DFT results

rupture of the Si–N linkage of Si(NHSiH₃)(NH₂)₂–NHSiH₃ (a molecular model of silicon nitride) by H₃PO₄ and H₃O⁺ acting together in water, 3 further explicit waters, etchant at 1 mol/L, its parts already together, associative path by PBE0-D3(BJ)/SMD//B3LYP-D4 (remark: this method missed its lab check; the change with temperature is unreliable; probably overstates the barrier, as another protonated group would leave first; ωB97M-V's Si-N barriers are far below those from measured etch rates) → common logarithm of the transition-state theory (TST) rate per bond per second with 1 molar pre-associated etchant at 80 °C 6.8, common logarithm of the transition-state theory (TST) rate per bond per second with 1 molar pre-associated etchant at 160 °C 8.1
RhAl (Pm-3m), Zr migration by the vacancy mechanism, on Al's site, paired with a vacancy of Al by PBEsol on r2SCAN geometries (remark: not checked against measurements; activation energies built on it missed their lab check) → migration energy for three-dimensional diffusion 2.39 eV, peak energy of the highest impurity–vacancy exchange step, measured from the most strongly bound impurity–vacancy pair 2.39 eV
a free-standing (001) film of 6 cation layers cut from monoclinic (P21/c) ZrO2, 2×1 cell, bare, doped with 1 Ge for Zr per 54 Å² cell, dopants in the outermost cation layer by LDA on r2SCAN+rVV10 geometries (remark: the same calculation in r2SCAN+rVV10 missed its lab check; the doped film is only metastable with the dopants in the middle) → energy change on moving Ge from the film's middle to the site, negative if favorable -1.194 eV per Ge
β-SiC, point defect Mnᵢ, charge +1, no free-carrier scattering, 1e20 defects/cm³, 300 K, relaxation-time approximation by r2SCAN + T-matrix and Boltzmann transport (remark: this method missed its lab check on dopants that give free carriers; the defect's scattering is probably a little low; may not be converged in the phonon mesh) → cut-off frequency below which phonon modes account for 50% of the lattice heat conduction 3.0 THz, phonon mean free path Λ corresponding to a normalized cumulative thermal conductivity of 50% 900 nm
bare (11̄02) surface of α-Al₂O₃, S atom (in C2H5S; bonded to C, and to Al of the surface; accepting an H bond from O) of reacted EtSH (split into C2H5S (on Al) and H (on O)), coverage 0.82 per nm² by PBEsol ΔSCF on r2SCAN+rVV10 geometries (remark: not checked against measurements; other products may be lower) → S 2p3/2 binding energy shift vs. S bound to H and C in gaseous EtSH -2.41 eV
fluorinated wurtzite ZnO(10-10), with 11.9 F per nm², Al atom (in AlCl2; bonded to 2 Cl, and to F and O of the surface) of reacted AlCl3 (split into AlCl2 (on F and O) and Cl (on Zn)), coverage 0.75 per nm² by PBEsol ΔSCF on r2SCAN+rVV10 geometries (remark: its lab check passed, but had no case like this; the surface is metastable, as it has a lower form; its calibration, in a metal, may not carry over; other products may be lower) → Al 2p3/2 BE (vs. E_vac of the adsorbate-free surface, one-point calibration to experiment) 80.90 eV
SiO₂(101) (α-cristobalite, 4.9 single silanols/nm²), reaction O-H* + [Cu(iPr-amd)]2 → O-Cu2(iPr-amd)* + HiPr-amd (first ligand exchange; iPr-amd = N,N'-diisopropylacetamidinato), 1.63 nm² cell by HSE06-D3(BJ)//r2SCAN+rVV10 (remark: r2SCAN+rVV10 missed its lab check on barriers) → E(TS) − E(adsorbed reactants) 0.55 eV, energy of the activated complex with the isolated reactants taken as zero -1.24 eV, reverse barrier from the adsorbed products 0.05 eV, overall kinetic barrier (largest E_later − E_earlier over all pairs of states, counting desorption) 1.70 eV
SiH₂I₂(ads) on Mo₅Si₃(110) with Si termination by rev-vdW-DF2 (remark: this method missed its lab check; some starts fell apart, so it may be short-lived) → adsorption energy E_ads (negative = bound) -2.07 eV, formation energy taking HI(g), SiH₄(g) and H₂(g) as reference states -3.40 eV
diamond cubic Si (Fd-3m), Zn on Si's site next to interstitial Cr, charge 0, spin 2, about Cs symmetry, nucleus: Cr with 1 Zn at 2.45 Å and 9 Si at 2.54 to 2.84 Å, part of the defect and with the most spin by PBEsol on HSE06 geometries (remark: not checked against measurements) → nuclear quadrupole coupling e²qQ/h of ⁵³Cr 7.51 MHz
Hf₂Si₂O₅N₂ glass, reaction Si-O + H2 → Si-H + H-O of one molecule with one Si-O bond, at one 1.66 Å bond picked as typical, with the attacked Si bonded to 2 O and 2 N, and the leaving O to 1 Si and 2 Hf at angles of 92° and 97° to the bond by rev-vdW-DF2 on r2SCAN+rVV10 geometries (remark: barely checked against measurements; a learned potential made the glass; other bonds change too; probably about 0.2 eV too low, to judge by coupled cluster on molecules; the search is unsure in glasses with a metal; the highest of 2 saddles) → E(TS) − E(free molecule) − E(empty glass) 3.05 eV, barrier to reaction from the molecule's energetically most favourable state beside the bond 2.14 eV
InGaZnO₄ in the amorphous phase, In atom (bonded to 5 O; 3.27 Å from the defect) at an O vacancy with one H 2.7 Å away (charge -1; as H on metal; the missing O was bonded to 1 In and 3 Zn; the metals nearest to the vacant site are In at 1.4 Å, Zn at 2.2 Å, Zn at 2.4 Å, Zn at 3.0 Å and In at 3.2 Å) by r2SCAN meta-GGA (remark: such values missed their lab check, which had only other elements; a learned potential made the glass; metals trap two of the electrons, and in HSE06 such forms are almost never as stable as charge +1; includes a lasting rearrangement of the glass) → C_Q(¹¹⁵In) -190 MHz, electric-field-gradient (EFG) asymmetry η 0.70
Ru(Me-amd)2(CO)2 adsorbed on Ru/Si-terminated CsCl-type RuSi(110), Me-amd: N,N'-dimethylacetamidinate by RPBE//rev-vdW-DF2 (remark: the same calculation in rev-vdW-DF2 missed its lab check) → adsorption energy E_ads (negative = bound) 1.22 eV
In-Ga-Zn oxide (amorphous, 2:1:2 metal atomic ratio), Ga atom (bonded to 4 O; 3.86 Å from the defect) at an O vacancy holding one H (charge +1; as H on metal; the missing O was bonded to 1 In, 1 Ga and 1 Zn; nearest metals Ga at 1.7 Å, In at 2.3 Å, Zn at 2.4 Å, In at 3.3 Å and Zn at 3.3 Å) by LAK on r2SCAN geometries (remark: such values missed their lab check; a learned potential made the glass) → ⁷¹Ga C_Q 27.0 MHz
amorphous Si₂N₂O with surface concentrations [NH₂] = 1.7 nm⁻², [OH] = 3.4 nm⁻² and [NH] = 3.4 nm⁻², etch step (*NH)(*O)Si(OH)2 + H2O(g) → (*O)Si(OH)3 + *NH2 (H2O breaking the Si-N back bond, with a neighbouring group of the surface as the proton's relay; once the site has reacted with 1 H2O), at the Si that starts bonded to O at 1.62, O at 1.63, O at 1.66 and N at 1.71 Å, whose 1.71 Å bond breaks, 1.18 nm² cell by HSE06-D3(BJ)//r2SCAN+rVV10 (remark: not checked against measurements; one patch of a glass that a learned potential made; one site of one small amorphous model; the surface is metastable, as it has a lower form) → reactant adsorption energy (negative if bound) -0.73 eV, ΔE_rxn (separated reactants → product, best site found) 0.82 eV
reaction Ru(dmbd)(CO)3* → Ru(dmbd)(CO)2* + CO* on Ru(0001) precovered with 3.8 NH per nm², 1.59 nm² cell, dmbd: 2,3-dimethylbutadiene by optB88-vdW//rev-vdW-DF2 (remark: the same calculation in rev-vdW-DF2 missed its lab check on clean surfaces' barriers; a ligand is bound by another atom than usual) → E_a from the adsorbed reactant 0.24 eV
N migration toward the interior of Ti₅Si₃ at its Si/Ti-terminated (0001) facet, 2.1 N atoms/nm², from its most stable site up to 2.15 Å deep to that 2.15 to 4.3 Å deep by RPBE on rescaled rev-vdW-DF2 geometries (remark: not checked against measurements) → overall activation energy (no ZPE) 3.18 eV